hybrid DFT (HSE06) gives an O atom (bonded to 2 Si at 1.62 to 1.63 Å with an angle of 143°; 3.3 Å from the defect's centre; 1.0 Å into the amorphous SiO2 from the Si/SiO2 interface at the channel's lower face) at a Si dangling bond (backed by three Si) (charge +1; 1.0 Å into the Si from the Si/SiO2 interface at the channel's lower face) in a stack of Al-doped HfO2/SiO2 bilayer on the Si(001) substrate (remark: one small model of the interface) an IAO atomic charge of oxygen in the electronic ground state of -0.89 e.
hybrid DFT (HSE06) predicts that an O atom (bonded to 4 Hf at 2.11 to 2.53 Å; 4.5 Å from the defect's centre; 3.4 Å into the amorphous HfO2 from the interface) at an O vacancy (charge +2; 4.1 Å into the amorphous HfO2 from the interface) in a stack of amorphous HfO2 on amorphous Al2O3 (remark: one small model of the interface) has an IAO atomic charge of oxygen in the electronic ground state of -0.80 e.
hybrid DFT (HSE06) gives an O atom (bonded to 2 Si at 1.61 to 1.65 Å with an angle of 149°; 3.4 Å from the defect's centre; 0.6 Å into the amorphous SiO2 from the interface) at a Si dangling bond (backed by three Si, a centre of the Pb family) (charge -1; 0.9 Å into the Si from the interface) in a stack of SiO2-covered Si(001) (model #2) (remark: one small model of the interface) an IAO atomic charge of oxygen in the electronic ground state of -0.90 e.
hybrid DFT (HSE06) predicts that an O atom (bonded to 1 Si at 1.64 Å and 2 Hf at 2.19 to 2.22 Å; 4.5 Å from the defect's centre; 0.9 Å into the amorphous HfO2 from the interface) at an O vacancy (charge 0; 3.1 Å into the amorphous SiO2 from the interface) in a stack of amorphous HfO2 on an amorphous SiO2 substrate (remark: one small model of the interface) has an IAO atomic charge of oxygen in the electronic ground state of -0.85 e.
hybrid DFT (HSE06) predicts that an O atom (bonded to 1 Ga at 1.89 Å, 2 Zn at 2.03 to 2.14 Å and 1 In at 2.10 Å; 2.7 Å into the amorphous InGaZnO4 from the interface) in a stack of amorphous SiO2 on an amorphous InGaZnO4 substrate (remark: one small model of the interface) has an IAO atomic charge of oxygen in the electronic ground state of -0.99 e.
hybrid DFT (HSE06) gives an O atom (bonded to 1 Si at 1.62 Å and 2 Y at 2.24 to 2.64 Å; 1.0 Å into the amorphous Y2O3 from the interface) in a stack of amorphous Y2O3 on amorphous SiO2 (remark: one small model of the interface) an IAO atomic charge of oxygen in the electronic ground state of -0.90 e.
hybrid DFT (HSE06) predicts that an O atom (bonded to 2 Zn at 1.87 to 1.96 Å and 1 In at 2.07 Å; 1.7 Å from the defect's centre; at the interface) at interstitial H (charge +1; 1.7 Å into the amorphous HfO2 from the interface) in a stack of amorphous HfO2 on an amorphous InGaZnO4 substrate (remark: one small model of the interface) has an IAO atomic charge of oxygen in the electronic ground state of -1.13 e.
hybrid DFT (HSE06) gives an O atom (bonded to 1 Si at 1.65 Å, 1 Hf at 2.22 Å and 1 Zr at 2.30 Å; 3.8 Å from the defect's centre; at the interface) at an O vacancy (charge +2; 0.4 Å into the orthorhombic Hf0.5Zr0.5O2 from the interface) in a stack of Hf0.5Zr0.5O2 (orthorhombic, (100) orientation) on SiO2 (amorphous) (remark: one small model of the interface; the alloy is an ordered stand-in; atoms move off their sites) an IAO atomic charge of oxygen in the electronic ground state of -0.88 e.
hybrid DFT (HSE06) gives an O atom (bonded to 1 Si at 1.65 Å and 2 Al at 1.79 to 2.00 Å; 0.1 Å into the amorphous Al2O3 from the SiO2/Al2O3 interface nearest the channel's upper face) in a stack of Al2O3/SiO2/Si(001) (remark: one small model of the interface) an IAO atomic charge of oxygen in the electronic ground state of -0.91 e.
hybrid DFT (HSE06) gives an O atom (bonded to 2 Si at 1.60 Å with an angle of 158°; 3.0 Å into the amorphous SiO2 from the SiO2/Hf0.5Zr0.5O2 interface nearest the channel's upper face) in a stack of Hf0.5Zr0.5O2/SiO2/Si(001) (remark: one small model of the interface) an IAO atomic charge of oxygen in the electronic ground state of -0.92 e.
hybrid DFT (HSE06) predicts that an O atom (bonded to 1 Ga at 1.92 Å, 2 Zn at 1.99 to 2.17 Å and 1 In at 2.29 Å; 2.4 Å from the defect's centre; 5.0 Å into the amorphous InGaZnO4 from the interface) at an O vacancy (charge +2; 6.4 Å into the amorphous InGaZnO4 from the interface) in a stack of amorphous Al2O3 on an amorphous InGaZnO4 substrate (remark: one small model of the interface; includes a wider rearrangement of the stack; atoms move off their sites; the defect has rebonded away from its first site) has an IAO atomic charge of oxygen in the electronic ground state of -1.03 e.
hybrid DFT (HSE06) predicts that an O atom (bonded to 1 H at 0.96 Å and 1 Si at 1.60 Å with an angle of 120°; 3.9 Å from the defect's centre; 3.4 Å into the amorphous SiO2 from the interface at the Si face (0001) of 4H-SiC) at interstitial H (charge -1; 4.7 Å into the amorphous SiO2 from the interface at the C face (000-1) of 4H-SiC) in a stack of SiO2/4H-SiC stack with (0001) and (000-1) interfaces (remark: one small model of the interface) has an IAO atomic charge of oxygen in the electronic ground state of -0.85 e.
hybrid DFT (HSE06) predicts that an O atom (bonded to 1 Si at 1.68 Å and 2 Al at 1.81 to 1.88 Å; 5.0 Å into the amorphous Al2SiO5 from the interface at the N face (000-1) of GaN) in a stack of Al2SiO5-covered GaN(0001) (remark: one small model of the interface) has an IAO atomic charge of oxygen in the electronic ground state of -0.87 e.
hybrid DFT (HSE06) gives an O atom (bonded to 2 Si at 1.61 to 1.62 Å with an angle of 136°; 5.4 Å into the amorphous SiO2 from the interface) in a stack of SiO2/Si0.5Ge0.5(001) strained to Si (remark: one small model of the interface; the alloy is an ordered stand-in) an IAO atomic charge of oxygen in the electronic ground state of -0.92 e.
hybrid DFT (HSE06) predicts that an O atom (bonded to 3 Al at 1.78 to 1.99 Å; 1.0 Å into the amorphous Al2O3 from the interface) in a stack of amorphous Al2O3 film on a β-Ga2O3(-201) substrate (remark: one small model of the interface; the glass has partly ordered) has an IAO atomic charge of oxygen in the electronic ground state of -0.88 e.
hybrid DFT (HSE06) predicts that an O atom (bonded to 1 C at 1.41 Å and 1 Si at 1.61 Å with an angle of 115°; 0.7 Å into the amorphous SiO2 from the interface) in a stack of SiO2 on diamond(111) (remark: one small model of the interface) has an IAO atomic charge of oxygen in the electronic ground state of -0.66 e.
hybrid DFT (HSE06) predicts that an O atom (bonded to 1 H at 0.98 Å, 1 Zn at 1.99 Å and 1 In at 2.15 Å; bonded to the added H; 1.5 Å into the amorphous In3GaZn2O8 from the interface) at an O vacancy with added 2 H (charge +4; 2.0 Å into the amorphous In3GaZn2O8 from the interface) in a stack of amorphous Al2O3 on an amorphous In3GaZn2O8 substrate (remark: one small model of the interface; includes a wider rearrangement of the stack; the passivant doesn't stay bonded at the defect) has an IAO atomic charge of oxygen in the electronic ground state of -0.87 e.
hybrid DFT (HSE06) gives an O atom (bonded to 4 In at 2.07 to 2.23 Å; 6.7 Å into the amorphous In2O3 from the interface) in a stack of amorphous HfO2 on an amorphous In2O3 substrate (remark: one small model of the interface) an IAO atomic charge of oxygen in the electronic ground state of -0.81 e.
hybrid DFT (HSE06) gives an O atom (bonded to 4 Al at 1.88 to 1.97 Å; 2.6 Å into the amorphous Al2O3 from the interface) in a stack of Al2O3/In0.5Ga0.5As(001) stack (cation-terminated substrate) (remark: one small model of the interface; the alloy is an ordered stand-in) an IAO atomic charge of oxygen in the electronic ground state of -0.86 e.
hybrid DFT (HSE06) predicts that an O atom (bonded to 1 Si at 1.66 Å and 2 Hf at 2.17 to 2.48 Å; 1.0 Å into the amorphous HfO2 from the interface) in a stack of (001)Si/HfO2 structure (remark: one small model of the interface) has an IAO atomic charge of oxygen in the electronic ground state of -0.88 e.
hybrid DFT (HSE06) predicts that an O atom (bonded to 3 Al at 1.75 to 1.93 Å; 1.2 Å from the defect's centre; 3.2 Å into the amorphous Al2O3 from the interface) at an O vacancy (charge +2; 3.1 Å into the amorphous Al2O3 from the interface) in a stack of amorphous ZrO2 on amorphous Al2O3 (remark: one small model of the interface; includes a wider rearrangement of the stack; atoms move off their sites; the defect has rebonded away from its first site) has an IAO atomic charge of oxygen in the electronic ground state of -0.89 e.
hybrid DFT (HSE06) predicts that an O atom (bonded to 2 Ge at 1.81 to 1.84 Å and 1 Al at 2.07 Å; at the interface) in a stack of (001)Ge/Al2O3 structure (remark: one small model of the interface) has an IAO atomic charge of oxygen in the electronic ground state of -0.78 e.
HSE06 on HSE06+D3(BJ) geometries gives an O atom (bonded to 2 Hf at 1.92 to 1.97 Å with an angle of 136°; 6.6 Å into the amorphous HfO2 from the interface) in a stack of amorphous HfO2 on single-layer MoS2 (remark: one small model of the interface) an IAO atomic charge of oxygen in the electronic ground state of -0.72 e.